First-principles data

Y in place of Hf at the 180° domain wall on (010) in polar orthorhombic (Pca21) Hf0.5Zr0.5O2, with the tetragonal pattern kept and the polar layers in register, cations ordered in planes that alternate along c, charge -1, defect at (0, 0, 0) of the non-polar parent's cell, one defect per 53 Å² of wall, wall moving with oxygen staying in its cation tetrahedron by LDA on r2SCAN+rVV10 geometries (remark: not checked against measurements) -> barrier for the same area of wall without the defect 0.080 eV
Y substituting for Hf paired with an O vacancy at the 180° domain wall on (010) in polar orthorhombic (Pca2₁) HfO2, wall: locally Pbca with tetragonal pattern reversed and polar layers in register, charge: +1, defect positions: (0, 0, 0) and (0.25, -0.25, 0.25) in nonpolar parent cell, site: O (CN 3), wall area per complex: 53 Å², wall motion: O crosses cation plane by r2SCAN+rVV10 (remark: not checked against measurements) -> barrier for the same area of wall without the defect 0.826 eV
substitutional La_Hf defect at the (100) 180° domain wall of Pca2_1 HfO2, tetragonal mode preserved across the wall, polar layers in registry, charge state -1, defect at (0, 0, 0) in the nonpolar parent cell, one defect per 51 Å² of wall, wall motion with O remaining inside its cation tetrahedron by r2SCAN+rVV10 (remark: not checked against measurements; depends on the cell's width) -> barrier for the same area of wall without the defect 0.308 eV